First-principles data

formula & space group & system & functional & remark & calculated energy band gap [eV] & observed \\
\hline
TiCo4Ge3 & I4/mmm & +2.4% biaxial strain in the (001) plane, other dimensions held & PBEsol+DMFT & - & 0.00 & - \\
monoclinic C7H8N4S & P2_1 & - & rVV10 & doubtful: the cell isn't fully relaxed & 2.43 & - \\
tetragonal Au3Y4Sb & I4/mmm & - & DFT-r2SCAN & - & 0.00 & - \\
monoclinic benzene (C6H6) & - & at 0.5 GPa & HSE06+D3 & - & 5.29 & - \\
hexagonal CuBa2LiAs2 & P-6m2 & - & DFT-HSE06 & - & 1.13 & - \\
CoRhCl6 & R-3 & at 12 GPa & MN12-SX & - & 2.17 & - \\
tetragonal Hg4SSe2Te & P-4m2 & on the lattice of Cd4SSe2Te & DFT-HSE06 & doubtful: the k-mesh, or the interpolation on it, may be too coarse & 0.16 & - \\
Sn3Ge5Se8 & Cm & Cm order with 25% unlike pairs & DFT-HSE06 & - & 1.14 & - \\
tetragonal Mg2Sn2PbTe5 & I4mm & +3% uniaxial strain along [110] & M06-SX & - & 0.97 & - \\
trigonal Co3CrSb4 & P-3m1 & spins parallel & DFT-PBEsol & - & 0.00 & - \\
monoclinic AsS2 & C2/m & - & M06-SX & - & 1.89 & - \\
trigonal AlGa2PAs2 & P3m1 & at 3 GPa & DFT-HSE06 & - & 1.92 & - \\
GaAl2BSb4 & Imm2 & - & DFT-HSE06 & - & 0.00 & - \\
rhombohedral GeBi2Te4 & R-3m & -2.4% uniaxial strain along [11-20] & DFT-HSE06 & - & 1.00 & unstrained GeBi2Te4 (R-3m): band gap 0.18 eV \\
tetragonal NbTiN2 & P4/mmm & +0.8% biaxial strain in the (001) plane & DFT-HSE06 & - & 0.00 & - \\
orthorhombic ZnSn2PbSe4 & Pmm2 & - & DFT-PBEsol & - & 0.00 & - \\
triclinic GaB4As3PSb & P1 & +2% biaxial strain in the (100) plane & PBE0 & - & 2.11 & - \\
chalcopyrite AlCuSe2 & I-42d & +3% biaxial strain in the (100) plane & GLLB-SC & - & 2.43 & unstrained AlCuSe2 (I-42d): band gap 2.6 eV \\
tetragonal HfCs2Br5I & I4mm & +2% biaxial strain in the (110) plane, other dimensions held & HLE17 & - & 2.95 & - \\
rhombohedral HfLu2SrO6 & R-3 & - & DFT-HSE06 & - & 5.64 & - \\
monoclinic BaSb3 & P2_1/c & at 8 GPa & DFT-PBEsol & - & 0.00 & - \\
monoclinic Ta2Mg2O7 & C2/m & -1% uniaxial strain along [100] & DFT-HSE06 & - & 5.43 & - \\
Au2InAsSe4 & I-4 & - & HSE12s & - & 0.87 & - \\
triclinic In4Al8Fe9 & P1 & +2.25% biaxial strain in the (100) plane, other dimensions held & DFT-HSE06 & - & 0.00 & - \\